Calculated properties

r2SCAN+rVV10 predicts that H2 adsorbed on a full inhibitor layer of iodoethane (bound by EtI → C2H5* + I*; 2.6 per nm²) on bare molybdenum(110) (supercell area of 1.54 nm²) has a shortest distance from the molecule's H to the surface's I of 3.48 Å and a q_Bader of the adsorbed molecule of -0.01 e.